Calculated properties

1. Cu2ZnCdGa2S6 [P1], ε_biax = -1.2% in the (001) plane: DFT-HSE06 calculated smallest direct gap 1.670 eV, hole mass (harmonic mean over directions) 0.513 m_e, energy relative to the unstrained cell 2.695 meV/atom, mean in-plane stress, positive in tension -1.817 GPa
2. SrPb3Ti4O12 [Amm2]: TASK calculated smallest direct gap 2.629 eV
3. Sn2PtS6 (tin platinum sulfide) [P-3m1]: DD-RSH-CAM calculated smallest direct gap 2.353 eV
4. NaLa2TaO6 (sodium lanthanum tantalum oxide) [P2_1/c], strained +4.5% in shear between [010] and [001]: DFT-PBEsol calculated smallest direct gap 4.065 eV
5. hafnium nitride iodide [P4/nmm], lattice parameters set to UNI values: optB88-vdW+U calculated smallest direct gap 1.908 eV
6. YLuTa2O8 (yttrium lutetium tantalum oxide) [I-4]: DFT-HSE06 calculated smallest direct gap 6.247 eV
7. CdSbS2Cl [C2/m]: SOGGA calculated smallest direct gap 1.602 eV
8. C14H12N2Se4 [P-1], at 2 GPa: r2SCAN+rVV10 calculated smallest direct gap 0.649 eV